Simulation summary

Within transition-state theory on optB88-vdW//r²SCAN+rVV10, methoxo(methyl)bis(methylcyclopentadienyl)hafnium adsorbed on SiOCH model surface of methylated a-SiO2 (2.8 Si-CH3/nm², 1.4 OH/nm²) (surface cell area 1.45 nm²) (remark: not checked against measurements; one patch of a glass that a learned potential made; the slab may have a lower form) is found to have a kB T² d ln k_des/dT for molecular desorption at 250 °C of 1.22 eV, a log10 k_des (k_des in s⁻¹) for desorption of the intact molecule at 150 °C of 5.9, a log10 k_des (k_des in s⁻¹) for desorption of the intact molecule at 250 °C of 8.7, a log10 k_des (k_des in s⁻¹) for desorption of the intact molecule at 350 °C of 10.5 and a log10 k_des (k_des in s⁻¹) for desorption of the intact molecule at 450 °C of 11.9.